Simulation summary

breakdown of Mo(C₆H₆)(CO)₃* into Mo(CO)₃* and C₆H₆* on an Mo(110) surface carrying a preadsorbed O layer of 11.4 atoms per nm², surface cell area 1.75 nm² by RPBE//rev-vdW-DF2 (remark: the layer rearranges into a higher form than its reference, and a lower one may exist; the layer has a lower arrangement that the search missed; the surface itself rearranges; only an estimate, as no saddle converged) → E_a of the reverse step, with the products adsorbed apart as the reference 2.25 eV